First-principles data

When IrCu₈ (I4/mmm) is calculated with r²SCAN, the E_f is 0.04 eV/atom.
We ran r²SCAN on SmNi₂B₂ (C2/c) and found that its E_f is -0.56 eV/atom.
When RbGaTe₂ (I4/mcm) is calculated with r²SCAN, the E_f is -0.85 eV/atom.
We ran r²SCAN on CeRu₃C (Pm-3m) and found that its E_f is -0.26 eV/atom.